Rb3CaPb2Cl9 [P-3m1] was studied in r2SCAN shifted to the HSE06 gap+SOC, where its optical absorption edge at 1 μm⁻¹ (direct transitions only) equals 3.18 eV, its theoretical absorption threshold measured from the band-gap energy equals 0.02 eV, its optical absorption edge at 10 μm⁻¹ (direct transitions only) equals 3.99 eV, its α_direct at λ = 589 nm equals 0.00 per μm and its ideal solar conversion efficiency of a 0.5 micron thick PV cell without phonon-assisted absorption equals 2.8 %. Within r2SCAN+rVV10, Bi2Cu2Al2S3Cl8 [P63/m] is found to have an ab-plane effective electron mass of 0.58 m_0 and a me* along c of 0.63 m_0. Within DFT (r2SCAN), O6RhSr2Zn [P21/c, monoclinic] is found to have a 44 component of the elastic stiffness tensor in Voigt notation of 61.5 GPa, a 55 component of the elastic stiffness tensor in Voigt notation of 69.9 GPa, a 66 component of the elastic stiffness tensor in Voigt notation of 34.1 GPa, a 15 component of the elastic stiffness tensor in Voigt notation of -4.4 GPa, a 25 component of the elastic stiffness tensor in Voigt notation of -0.4 GPa and a 35 component of the elastic stiffness tensor in Voigt notation of 2.3 GPa. Within DFT (r2SCAN), Ba2Ga3MnPt4 [P-4m2, tetragonal] is found to have a maximum spin moment within an atomic sphere of 4.12 μ_B.